ωB97X-D3(BJ) gives gaseous CF3NF2⁻ (doublet, much stretched, anion of: pentafluoromethylamine) a Hirshfeld spin population ρ$_{spin}$(C) of 0.03 and a Hirshfeld spin population ρ$_{spin}$(N) of 0.55.